DFT results

When the (010) Mg2Cd3Se2Te3 surface (space group Imm2) (d_slab = 8.9 Å) is calculated with GGA-PBEsol, the EA is 4.03 eV.